First-principles data

- GeSi$_2$O$_6$ (No. 21): GW (G0W0@PBE) theoretical smallest direct gap 7.918 eV
- Sn$_5$Si$_7$ (No. 8), +1% equibiaxial strain in (001): r2SCAN meta-GGA density of states within about 0.4 eV of the Fermi level 0.055 states/eV per atom, energy relative to the unstrained cell 2.306 meV/atom, mean in-plane stress, positive in tension 1.440 GPa
- Ni$_6$Ge$_2$P (No. 189), (0001)-plane biaxial strain: +2%, cell clamped out of plane: WC theoretical band gap 0.0 eV
- GaInSc$_2$O$_6$ (No. 146), -2.4% equibiaxial strain in (0001): SevenNet-l3i5 (machine-learned potential) energy relative to the unstrained cell 13.93 meV/atom, mean in-plane stress, positive in tension -7.980 GPa
- IF$_3$ (No. 36), [001], [010] shear strain component = +1.5%: HSE06@PBE theoretical band gap 3.2 eV
- NbTiB$_2$ (No. 123), using the TiNbC$_2$ cell parameters: DFT (PBE) elastic Debye temperature 747.8 K
- Ge$_5$Si$_3$ (No. 156), -1.6% uniaxial deformation along [11-20]: DFT (PBEsol) lattice constant a 3.942 Å, lattice constant c 12.96 Å, density 4.304 g/cm³, mean distance to the nearest neighbour 2.394 Å, shortest distance from Ge to its first shell of neighbours 2.398 Å, longest distance from Ge to its first shell of neighbours 2.470 Å
- SiGe$_3$O$_8$ (No. 65): DFT (PBE) density 5.621 g/cm³, mean distance to the nearest neighbour 1.842 Å
- HfTi3O8 (C2/m), +2.25% shear strain between [100] and [010]: GFN1-xTB (tight binding) theoretical smallest direct gap 1.403 eV
- GaZn$_2$AgO$_4$ (No. 10): GLLB-SC theoretical band gap 1.6 eV
- TiMo2Ni9 (R3m), +1% uniaxial strain along [0001], other dimensions held: DFT (PBEsol) mean distance to the nearest neighbour 2.488 Å, shortest distance from Ni to its first shell of neighbours 2.458 Å, longest distance from Ni to its first shell of neighbours 2.657 Å
- HfNbTi$_2$Si$_4$ (No. 47): DFT (PBE) density 6.318 g/cm³, mean distance to the nearest neighbour 2.608 Å, lattice constant a 3.657 Å, lattice constant b 4.542 Å, lattice constant c 7.587 Å, mean distance from the Hf site to its 12 nearest neighbours 2.871 Å